Crystal & Space group & Functional & Remark & Calculated band gap [eV] \\
\hline
In$_3$Al$_3$P$_2$Sb$_4$ & P3m1, #156 & LAK & doubtful: the gap is so narrow that the bands may be crossed or inverted & 0.1 \\